* tetragonal mercury fluoride HgF (I4/mmm): r2SCAN+rVV10 lattice parameter a 3.592 Å, lattice constant c 11.017 Å [experiment: a = 3.673, c = 10.884 Å]